DFT results

Bi2BaO5 [Cmcm], holes; HSE06 + spin-orbit coupling; thermoelectric power (TEP) at 600 K with doping of 1e+18 per cubic centimetre: -7 μV/K; thermoelectric power (TEP) at 600 K with doping of 1e+19 per cubic centimetre: 5 μV/K; thermoelectric power (TEP) at 600 K with doping of 1e+20 per cubic centimetre: 93 μV/K; thermoelectric power (TEP) at 600 K with doping of 1e+21 per cubic centimetre: 82 μV/K
Na7Al3O8 [P-1], holes; r2SCAN + spin-orbit coupling (remark: The holes are so heavy that they may hop rather than move in bands, which the calculation assumes); thermoelectric power (TEP) at 600 K with doping of 1e+18 per cubic centimetre: 799 μV/K; thermoelectric power (TEP) at 600 K with doping of 1e+19 per cubic centimetre: 601 μV/K; thermoelectric power (TEP) at 600 K with doping of 1e+20 per cubic centimetre: 402 μV/K; thermoelectric power (TEP) at 600 K with doping of 1e+21 per cubic centimetre: 202 μV/K